compound, symmetry, case, method, result
Cu₂Ag, Cmcm, -, LDA, density of electronic states g(E) within roughly 0.2 eV on either side of the Fermi level 0.310 states/eV per atom
CaRh₂B₂, Fddd, -, LAK, density of electronic states g(E) within roughly 0.2 eV on either side of the Fermi level 0.171 states/eV per atom
HfTa₂NbC₄, Pmm2, on the lattice of HfTa2VC4, r2SCAN+SOC, density of electronic states g(E) within roughly 0.2 eV on either side of the Fermi level 0.300 states/eV per atom
ZrWTi₂, Fm3̄m, -, HSE06, density of electronic states g(E) within roughly 0.2 eV on either side of the Fermi level 1.373 states/eV per atom; mean magnitude of the group velocity on the Fermi surface 3.998 10⁵ m/s